First-principles data

SevenNet-l3i5 (machine-learned potential) gives ZnHg4S2Se3 (I-4m2, No. 119) a bulk modulus of 48 GPa.
SevenNet-0 (machine-learned potential) gives BaIn4GeSi2 (P4/mmm, No. 123) (using the BaMg4GeSi2 cell parameters) a bulk modulus of 82 GPa.
LDA predicts that Sc4AsTeSeS (Imma, No. 74) (Imma configuration, 100% heteroatomic pairs) has a bulk modulus of 97 GPa.
r2SCAN gives MnCo4Pd4 intermetallic (I4/mmm, No. 139) a bulk modulus of 173 GPa.
SevenNet-0 (machine-learned potential) predicts that NbMn2Fe intermetallic (P4/mmm, No. 123) has a bulk modulus of 209 GPa.
PET-OMat-S (machine-learned potential) predicts that ScAgGa (P-62m) has a bulk modulus of 83 GPa.
PBEsol predicts that Sc3FeO6 (scandium iron oxide) (R-3, No. 148) (remark: not the ground state) has a bulk modulus of 183 GPa.
r2SCAN predicts that InCoSb (indium cobalt antimonide) (F-43m, No. 216) has a bulk modulus of 102 GPa.
N12 gives NaHF2 (R-3m, No. 166) a bulk modulus of 36 GPa.
PET-MAD-S 1.6 (machine-learned potential) gives CdZn7S7Se (P3m1, No. 156) a bulk modulus of 70 GPa.
PBEsol predicts that LiAs3O8 (C2/m, No. 12) has a bulk modulus of 39 GPa.
SevenNet-0 (machine-learned potential) gives AlTi4W5 (P4/mmm) (remark: doubtful: it relaxed to a cell whose proportions differ from the given one's by over 8%) a bulk modulus of 199 GPa.
PBEsol predicts that WIr2Co intermetallic (I4/mmm, No. 139) has a bulk modulus of 335 GPa.
PET-MAD-S 1.6 (machine-learned potential) gives Nb5Cd intermetallic (Cmmm, No. 65) a bulk modulus of 134 GPa.
PBEsol gives B1 YAs a bulk modulus of 83 GPa.
PET-OMat-S (machine-learned potential) predicts that Cd2Zn5S7 (cadmium zinc sulfide) (R3m, No. 160) has a bulk modulus of 62 GPa.